Simulation summary

| formula | space group | system | theory | remark | result |
|---|---|---|---|---|---|
| CoAl2 | P-3m1 | (11-20) facet, 5.5 Å thick | PET-OMat-S (machine-learned potential) | - | E_surf 1.5 J/m^2 |
| GeS2 | P4_2/nmc | two-dimensional (2D) nanosheet, layer count 3 | PET-MAD-S 1.6+D3(BJ) (machine-learned potential) | - | energy of cleavage 0.3 J/m^2 |
| ordered In0.5Ga0.5Se | P3m1 | two-dimensional (2D) nanosheet, 1 ML | r²SCAN+D3(BJ) | doubtful | VBM depth below vacuum 6.4 eV |
| TiSi | Cmmm | - | DFT-PBEsol | - | electronic DOS in a window of about ±0.2 eV centered on the Fermi energy 0.541 states/eV per atom |